DFT results

A surface Ir atom (bonded to 9 Ir, and to Mo of the adsorbate; 0.2 Å above the adsorbate-free surface's top heavy atom) beside intact adsorbed MoF6 on bare Ir(111) surface (coverage 0.98 per nm²) was studied in PBEsol ΔSCF on r²SCAN+rVV10 geometries (remark: its lab check passed, but had no case like this; partly dissociated, with a bond stretched by over 18%), where its core-level Ir 4f7/2 binding energy (from the Fermi level, calibrated to one measured line) equals 60.63 eV and its core-level Ir 4f7/2 binding-energy shift (relative to the substrate's own line) equals -0.18 eV.